Simulation summary

crystal; space group; case; method; remark; result
TaMo3Se4Te4; P1; neutral Te interstitial, 24-atom cell; rVV10; doubtful: the cells may differ in a second way, such as a distortion that only some of them made, so their differences needn't come from the stated change; density of electronic states g(E) within roughly 0.4 eV on either side of the Fermi level 0.272 states/eV per atom
AlIn₃Se₄; Cm; -; DFT-LDA; -; electron band mass 0.09 m0
Re₂SSeTe₂; P1̄; -; optB88-vdW; -; harmonic mean of the directional hole effective masses 0.551 m0
Ag₃Cu₄; R3; neutral Vac_Ag, silver-rich, 28 atoms/cell; DFT-LDA; doubtful: it includes the strain energy of another functional's geometry; formation enthalpy 1.27 eV
GeSe₂Sn; P2₁/m; atomically thin sheet, 2-layer; r2SCAN+rVV10; -; theoretical energy gap 1.28 eV
CoCuSn₂; P6̄m2; neutral Vac_Sn (next to 6 Co), 32-atom supercell; GGA-PBEsol; -; density of electronic states g(E) within roughly 0.4 eV on either side of the Fermi level 0.743 states/eV per atom
TbRu3B2; P6/mmm; -; PBEsol+DMFT; -; "largest lasting magnetic moment of any d shell in the paramagnetic regime 0.127 Bohr magnetons; largest instantaneous d-shell magnetic moment 1.504 Bohr magnetons"
InPd₃Sn₂; Cmcm; -; r2SCAN meta-GGA; -; "unit-cell parameter a 12.37 angstrom; b lattice parameter 7.017 angstrom; unit-cell parameter c 5.567 angstrom; calculated density 9.229 g/cm3; average distance from each atom to its closest neighbor 2.731 angstrom; shortest interatomic distance 2.724 angstrom"
HfGeO4; C2/c; Bi substituting for Hf, 1 in 4; SCAN+rVV10; -; "total magnetic moment per cell 0.957 Bohr magnetons; highest spin moment of any atom 0.226 Bohr magnetons"
La3Au3AsP2H3; R3; -; GGA-PBEsol; -; "transverse sound velocity v_t of the polycrystalline aggregate 2.370 km/s; Debye temperature (elastic) 303.0 K"
PoO2; Fm-3m; Sb substituting for Po, 1 in 16; r2SCAN meta-GGA; -; "unit-cell parameter a 5.442 angstrom; mean dopant-site bond length (CN = 8) 2.308 angstrom; per-atom volume change ΔV/V_0 -0.598 %"
K₂Pd₃Te₄(110) surface; Fmmm; thickness t = 11.4 Å; r2SCAN meta-GGA; -; "average distance from each atom to its closest neighbor 2.799 angstrom; separation of the film's two opposite outermost atomic planes 9.559 angstrom; shortest interatomic distance 2.509 angstrom"